First-principles data

Task: estimate the hybrid DFT (HSE06) result for orthorhombic CsCdZn$_3$As$_3$ (No. 25).
Answer: calculated electronic band gap 0.69 eV